Formula; Space group; Method; Remark; Excess enthalpy over a mechanical mixture of C2/m BaBiBS4 and C2/m SrBiBS4 [meV/atom]
BaSrBi2B2S8; Cm; HSE06; doubtful: it includes the strain energy of another functional's geometry; 1.562